1. K4 P2 Zn1 (No. 20), +3% (001) biaxial strain: r²SCAN (remark: doubtful) hole mass (harmonic mean over directions) 1.513 m_e
2. Se2 Te2 Ti1 W1 (No. 156): optB88-vdW density of states within about 0.2 eV of the Fermi level 0.287 states/eV per atom
3. Mn3FePd3Ni (Imm2), -3% uniaxial strain along [100]: AM05 (remark: not the ground state) net magnetic moment 1.97 μB/atom
4. LuNi5 (P6/mmm), +2% uniaxial strain along [1-100], other dimensions held: MACE-MPA-0 (machine-learned potential) energy relative to the unstrained cell 4.178 meV/atom, uniaxial stress, positive in tension 4.889 GPa
5. Al1 Au2 B1 C2 (No. 187): PBEsol density 10.27 g/cm³, mean distance to the nearest neighbour 2.126 Å, lattice constant a 3.068 Å, lattice constant c 9.045 Å, mean distance from the Au site to its 18 nearest neighbours 2.938 Å
6. ZrTi3O8 (C2/m), at 6 GPa: GFN1-xTB (tight binding) volume 9.4 Å³/atom
7. Eu1 Mg2 Sb2 (No. 164), fixed CaMg2Sb2 cell: WC (remark: doubtful) density of states within about 0.2 eV of the Fermi level 0.356 states/eV per atom, spin polarisation near the Fermi level 89.09 %
8. Cd2 Se1 Te1 (No. 160): r²SCAN calculated smallest direct gap 0.636 eV